Simulation summary

HISS run on C dangling bond back-bonded to three Si atoms near the interface of SiO2 on the polar (0001) and (000-1) faces of 4H-SiC, 0.8 Å into the 4H-SiC from interface 2, the C face, (000-1), of 4H-SiC against SiO2, total charge +1, reaction: C-H + H in a bond of the channel → bare C + H2 (remark: one path at one site in one model; an end point may not be fully relaxed; the path dips below its start; the same calculation in HSE06 missed its lab check) finished: energy of the initial state relative to the neutral dangling bond alone, H2 in the gas and a hole at the valence edge of 4H-SiC = -1.83 eV